Calculated properties

YRh$_{3}$Si$_{2}$ (yttrium rhodium silicide) [Imma, orthorhombic]; r²SCAN + SOC (remark: The undoped crystal's own electrons and holes change the coefficient by 10 μV/K or more up to 10²¹ per cm³ at 300 K, up to 10²¹ at 600 K and up to 10²¹ at 900 K, and the second set's often at heavier doping and lower temperature too. Those values hang on the overlap, and on giving electrons and holes the same relaxation time); intrinsic charge-carrier density (n$_{i}$, 300 K) 7.9e+20 cm^-3; intrinsic charge-carrier density (n$_{i}$, 600 K) 8.6e+20 cm^-3; intrinsic charge-carrier density (n$_{i}$, 900 K) 9.9e+20 cm^-3